M06 predicts that tetragonal YVO4 (I41/amd, no. 141) has a theoretical largest energy gap near the Fermi level of 5.166 eV and a theoretical HOMO-LUMO energy gap ΔE_HL of 5.166 eV. Experiment gives it a band gap of 3.8 eV.